carbon-depositing step CH$_{3}$CC* → CH$_{3}$C* + C* on the (111) face of rhodium / r2SCAN+rVV10//rev-vdW-DF2 (remark: not checked against measurements; the slab's lower magnetic state isn't used) / energy of reaction with all species adsorbed separately: -0.70 eV
bare Mo(110), surface Mo atom (bonded to H and 10 Mo, and to 2 C of the adsorbate; 0.1 Å above the adsorbate-free surface's top heavy atom) beside intact adsorbed butanal, coverage 0.89 per nm² / r2SCAN ΔSCF on r2SCAN+rVV10 geometries (remark: its lab check passed, but had no case like this) / Mo 3d5/2 core-electron binding energy (CEBE) from E$_{F}$ on a scale anchored to one measured line: 227.83 eV / Mo 3d5/2 chemical shift referenced to the substrate's own Mo 3d5/2 line: -0.07 eV / Mo 3d5/2 CLS in the initial-state approximation, relative to the substrate peak: 0.04 eV / relaxation contribution to the Mo 3d5/2 chemical shift with respect to the substrate peak: -0.11 eV
atomic Cl adsorbed on α-cristobalite SiO2(101) with 4.9 Si-H per nm², coverage 0.61 per nm², reacted: on 1 Si, H came loose from the slab, and in the surface 1 Si-H bond opened / rev-vdW-DF2//r2SCAN+rVV10 (remark: not checked against measurements; other products may be lower) / adsorption energy of the reacted state relative to the gas-phase molecule (negative if exothermic): -0.81 eV
hafnium metal (space group P6$_{3}$/mmc, #194), Zn on Hf's site at the I2 stacking fault on (0001) / r2SCAN meta-GGA (remark: this method missed its lab check) / change in fault energy per 1% of sites, estimated for a dilute random solid solution: -14.5 mJ/m²
pristine Ru(0001), O atom (in C4CrO4; bonded to C; one of 2 alike) of reacted Cr(CO)6 (split into C4CrO4 (on Ru) and 2 × CO (on Ru)), 0.99 nm⁻² coverage / r2SCAN ΔSCF on r2SCAN+rVV10 geometries (remark: not checked against measurements; other products may be lower) / initial-state term of ΔE$_{B}$(O 1s) relative to O attached to C in Cr(CO)$_{6}$ gas, after adding the work function Φ of the adsorbate-free surface: -0.78 eV
Co adatom on a free-standing 1T-TiS$_{2}$ monolayer containing a single top-layer S vacancy, at the transition state for crossing the sheet / r2SCAN+rVV10 / sheet distortion energy (E$_{dist}$): 0.78 eV
Al$_{3}$Ru$_{2}$ (space group I4/mmm, #139), diffusion of interstitial F, at the top of the highest barrier on the 3D diffusion pathway, 2 Al and 2 Ru neighboring F / r2SCAN meta-GGA (remark: rough, from a coarse k-mesh) / defect relaxation volume: 15.0 Å^3
IGZO (space group R3m, #160), La incorporated on the In sublattice (LaIn), ordered structure, neutral charge state / HSE06 hybrid DFT (remark: its small supercell probably lowers the symmetry) / separation between the lanthanum atom and each of its 3 nearest oxygen atoms: 2.37 Å / radial force constant k$_{r}$ between La and each of its 3 nearest O neighbours: 4.4 eV/Å² / d(La–O) for the 4th–6th nearest O atoms: 2.38 Å / radial spring constant between lanthanum and the 4th to 6th closest oxygen atoms: 4.1 eV/Å²
H2 adsorbed on bare cubic TaN(100), distorted, coverage 0.65 per nm², intact / RPBE (remark: the same calculation in r2SCAN+rVV10 missed its lab check; the program warned about an electronic state; the thin slab distorts; the surface is metastable, as it has a lower form) / adsorption energy, defined as E(adsorbate/surface) − E(surface) − E(free adsorbate): -0.01 eV
Al(C2H5)3 adsorbed on Al-terminated RuAl(100) precovered with 2.5 acac per nm², 1.61 nm² cell, acac: acetylacetonate / optB88-vdW//rev-vdW-DF2 (remark: the same calculation in rev-vdW-DF2 missed its lab check on clean surfaces) / energy of adsorption (negative = exothermic): -1.35 eV
amorphous HfO$_{2}$ film surface with an areal OH density of 6.7/nm², reaction Ru(tmm)(CO)3 → Ru(tmm)(CO)2* + CO (Ru(tmm)(CO)3 = tricarbonyl(trimethylenemethane)ruthenium) at a full inhibitor layer of bis(dimethylamino)dimethylsilane (bound by SiMe2(NMe2)2 + H* → SiC4H12N* + C2H7N; 1.7 per nm²), less one molecule per cell,, 1.19 nm² supercell / HSE06-D3(BJ)//r2SCAN+rVV10 (remark: not checked against measurements; a spectator ligand has slipped on or left its metal; one patch of a glass that a learned potential made) / transition-state energy referenced to the reactants at infinite separation: 0.70 eV / transition-state energy relative to the adsorbed state: 1.76 eV / TS energy on the inhibited surface relative to that on the uninhibited surface, each at its best site: -0.01 eV
O interstitial in the (011) twin boundary of TiSi$_{2}$ with the C54 structure, areal solute density 1/1.13 nm⁻², indices referred to a cell with a < b < c / r2SCAN meta-GGA (remark: not checked against measurements) / segregation energy at the most stable site, relative to an interstitial site in bulk TiSi$_{2}$ (negative = favourable): -0.79 eV
Zr-substituted brookite TiO$_{2}$ (4 Zr replacing Ti per 8 formula units), one quasirandom arrangement, vanishing stress tensor, sp. gr. P1 / r2SCAN+rVV10 (remark: not checked against measurements; the brookite cell is partly reconstructed; the brookite cell's phonons weren't tested) / shortest unit-cell edge: 5.207 Å / intermediate lattice parameter: 5.372 Å / lattice constant along the longest crystallographic axis: 9.859 Å / volume per formula unit: 34.36 Å^3 / maximum atomic displacement from ideal positions: 0.78 Å
(0001) surface of β-Si$_{3}$N$_{4}$ with NH$_{2}$ and NH coverages of 6.0 and 6.0 nm⁻², C atom (bonded to 2 H, O and C; one of 4 alike) of intact adsorbed Hf(OEt)4, 0.67 nm⁻² coverage / r2SCAN ΔSCF on r2SCAN+rVV10 geometries (remark: not checked against measurements) / core-level C 1s binding-energy shift (relative to C bonded to 2 H, O and C in gaseous Hf(OEt)4): -1.46 eV / initial-state part of the C 1s shift (relative to C bonded to 2 H, O and C in gaseous Hf(OEt)4): -0.47 eV / final-state (screening) part of the C 1s shift (relative to C bonded to 2 H, O and C in gaseous Hf(OEt)4): -0.99 eV
platinum, substitutional Mn (MnPt) / DFT (PBEsol) (remark: this method missed its lab check) / one third of the trace of the isotropic elastic dipole tensor, Tr(P)/3 (positive if the defect expands the lattice): -3.4 eV
amorphous Al$_{2}$O$_{3}$ film surface with an areal OH density of 7.2/nm², reaction O-H* + Mo(PhEt)2 → O-Mo(PhEt)(PhEt·H)* (Mo(PhEt)2 = bis(ethylbenzene)molybdenum) at a full inhibitor layer of bis(dimethylamino)dimethylsilane (bound by SiMe2(NMe2)2 + H* → SiC4H12N* + C2H7N; 1.8 per nm²), less one molecule per cell,, 1.11 nm² supercell / r2SCAN+rVV10 (remark: an unconfirmed saddle; one patch of a glass that a learned potential made; the slab has a lower form) / transition-state H–C distance (reacting atoms): 1.38 Å / transition-state Mo–O distance (reacting atoms): 2.08 Å / transition-state O–H distance (reacting atoms): 1.25 Å / transition-state Mo–C distance (reacting atoms): 3.17 Å
4H-carborundum, interstitial F complexed with B incorporated on the Si sublattice (F$_\text{i}$–B$_\text{Si}$), 4H polytype, charge 0, Cs symmetry, local vibrational mode: the 2nd highest of 4, mostly of atoms other than the defect's F and B, in a phonon gap / r2SCAN meta-GGA (remark: its lab check passed, but had no case like this; the structure may be metastable in r2SCAN) / mode frequency (harmonic): 720 cm⁻¹
Ge dangling bond back-bonded to three O atoms near the GeO$_{2}$/Ge(001) interface, 3.7 Å into the amorphous GeO2 from interface 2, total charge 0, reaction: Ge-H → bare Ge + H on a nearby anion / HSE06 hybrid DFT (remark: one path at one site in one model; not checked against measurements) / barrier for the forward reaction: 1.13 eV / E$_{a}$,rev: 0.06 eV / energy of reaction (final minus initial state): 1.07 eV
rutile tin(IV) oxide (space group P4$_{2}$/mnm, #136), As incorporated on the Sn sublattice (AsSn), charge +1, atom: Sn with 6 O at 2.03 to 2.13 Å, 3.2 Å from the defect / r2SCAN meta-GGA / QTAIM atomic charge of Sn in the ground state: 2.57 e / Bader charge difference Δq of Sn (defective minus pristine crystal): -0.01 e
tetragonal germanium(IV) oxide, Cu incorporated on the Ge sublattice (CuGe), charge -1, spin 1, about D2h symmetry, nucleus: O with 2 Ge at 1.84 to 1.86 Å and 1 Cu at 1.94 Å, 1.94 Å from the atom with the most spin, mean of 4 alike / r2SCAN on HSE06 geometries / oxygen-17 quadrupole coupling constant (QCC): 8.17 MHz / integrated spin magnetization in the atom's Voronoi volume: 0.140 electrons
gaseous cyclo[C(CH3)(SiH3)CHCHCHCH], partial pressure 10 Pa in 100 Pa of N$_{2}$ / unimolecular rate theory on ωB97M(2)//PBE0-D3(BJ) (remark: the same calculation in ωB97M-V missed its lab check on main-group rates; faster routes may be missing) / common logarithm of the upper bound to the total one-step unimolecular thermal decomposition rate in s⁻¹ at 100 °C: -20.3 / common logarithm of the upper bound to the total one-step unimolecular thermal decomposition rate in s⁻¹ at 200 °C: -12.0 / common logarithm of the upper bound to the total one-step unimolecular thermal decomposition rate in s⁻¹ at 300 °C: -6.6 / common logarithm of the upper bound to the total one-step unimolecular thermal decomposition rate in s⁻¹ at 400 °C: -2.8 / lower bound on the temperature at which the total one-step unimolecular decomposition rate reaches 0.01 s⁻¹: 425 °C
atomic O adsorbed on InP(100)-(2×2), ending in P dimers with one H each, coverage 0.72 per nm² / r2SCAN+rVV10 (remark: a bond of the surface opens) / Bader net charge on the adsorbed molecule or its fragments: -1.48 e / change in vacuum level on adsorption: 0.11 eV / magnitude of the net Hirshfeld spin moment on the adsorbate: 0.00 Bohr magnetons
non-crystalline In–Ga–Zn oxide with [In]:[Ga]:[Zn] = 1:3:6, O atom (neighbours Zn at 1.93 Å (which has 3 O), Zn at 1.95 Å (4 O), Zn at 2.00 Å (4 O), Zn at 2.00 Å (5 O); 2.51 Å from the defect) at interstitial H (charge 0; as H on metal; nearest metals Zn at 1.7 Å, Zn at 1.7 Å, Ga at 2.8 Å, Zn at 2.8 Å and Zn at 3.1 Å) / LAK on r2SCAN geometries (remark: a learned potential made the glass; the structure isn't a minimum in HSE06; this form is never the stable one in HSE06) / ¹⁷O Fermi contact term: -29.4 MHz / smallest-magnitude principal component of the oxygen-17 hyperfine interaction: -12.2 MHz / intermediate-magnitude ¹⁷O A-tensor principal component: -12.3 MHz / largest-magnitude principal value of the ¹⁷O hyperfine tensor: -63.8 MHz
ordered Hf$_{0.5}$Zr$_{0.5}$O$_{2}$ (space group P$\bar{1}$, #2), C incorporated on the O sublattice (CO), ordered alloy, Wyckoff position 2i with 1 Hf, 2 Zr and 1 O neighbors at an average distance of 2.20 Å / HSE06 hybrid DFT (remark: an unsure finite-size correction; the host's gap may be too narrow) / trap level E$_{t}$ − E$_{v}$ (+6/+4): 2.36 eV / trap depth E$_{c}$ − E$_{t}$ (+6/+4): 3.09 eV